PBEsol+DMFT gives Mn2FeCoC4 (space group I-4, #82) (-2.4% uniaxial strain along [001]) a largest paramagnetic-state d-shell local moment at long times of 0.632 Bohr magnetons, a largest instantaneous d-shell moment m_inst of 1.939 Bohr magnetons and a m*/m_band of 1.792.
HSE06+D3 predicts that La2GeCl2 (space group R-3m, #166) has a calculated energy gap of 0.8 eV.